Simulation summary

Within r2SCAN+U, BiMnGaO5 (bismuth manganese gallium oxide) (Pbam, orthorhombic) is found to have a mean Bader charge (Bi) of 2.04 e, a mean Bader charge (Mn) of 2.01 e, a mean Bader charge (Ga) of 1.98 e and a mean Bader charge (O) of -1.21 e.
MnPaCl6 (manganese protactinium chloride) (P-31m, trigonal) was studied in r2SCAN+U+rVV10, where its mean Bader charge (Mn) equals 1.43 e, its mean Bader charge (Pa) equals 2.47 e and its mean Bader charge (Cl) equals -0.65 e.
KLi2Bi3Se6 (C2/m) was studied in r2SCAN+rVV10, where its mean Bader charge (K) equals 0.77 e, its mean Bader charge (Li) equals 0.91 e, its mean Bader charge (Bi) equals 1.17 e and its mean Bader charge (Se) equals -1.01 e.
Within r2SCAN+U, CsAlVF6 (cesium aluminum vanadium fluoride) (Imma, orthorhombic) is found to have a mean Bader charge (Cs) of 0.94 e, a mean Bader charge (Al) of 2.64 e, a mean Bader charge (V) of 1.63 e and a mean Bader charge (F) of -0.87 e.
Ba3Al2F12 (barium aluminum fluoride) (Pnnm, orthorhombic) was studied in r2SCAN meta-GGA, where its mean Bader charge (Ba) equals 1.75 e, its mean Bader charge (Al) equals 2.64 e and its mean Bader charge (F) equals -0.88 e.
Ni(O2)Cl (P-1, triclinic) was studied in r2SCAN+U+rVV10, where its mean Bader charge (Ni) equals 1.26 e, its mean Bader charge (Cl) equals -0.56 e and its mean Bader charge (O) equals -0.35 e.
NaNiUSe3 (sodium nickel uranium selenide) (Cmcm, orthorhombic) was studied in r2SCAN meta-GGA, where its mean Bader charge (Na) equals 0.88 e, its mean Bader charge (Ni) equals 0.27 e, its mean Bader charge (U) equals 1.89 e and its mean Bader charge (Se) equals -1.01 e.
Sr2CaAl9 intermetallic (R-3m, rhombohedral) was studied in r2SCAN meta-GGA, where its mean Bader charge (Sr) equals 1.19 e, its mean Bader charge (Ca) equals 1.35 e and its mean Bader charge (Al) equals -0.42 e.
Within r2SCAN meta-GGA, TiSnGeO6 (P-31c, trigonal) is found to have a mean Bader charge (Ti) of 2.37 e, a mean Bader charge (Sn) of 2.64 e, a mean Bader charge (Ge) of 2.57 e and a mean Bader charge (O) of -1.26 e.
Within r2SCAN meta-GGA, Cu6Au3Zn intermetallic (P2_1/m, monoclinic) is found to have a mean Bader charge (Cu) of 0.19 e, a mean Bader charge (Au) of -0.48 e and a mean Bader charge (Zn) of 0.31 e.
Ba3ZnB5O10(PO4) (Pmn21) was studied in r2SCAN meta-GGA, where its mean Bader charge (Ba) equals 1.67 e, its mean Bader charge (Zn) equals 1.37 e, its mean Bader charge (B) equals 2.42 e, its mean Bader charge (P) equals 3.85 e and its mean Bader charge (O) equals -1.60 e.
CeRuIn intermetallic (C2/m, monoclinic) was studied in r2SCAN meta-GGA, where its mean Bader charge (Ce) equals 1.15 e, its mean Bader charge (Ru) equals -0.93 e and its mean Bader charge (In) equals -0.23 e.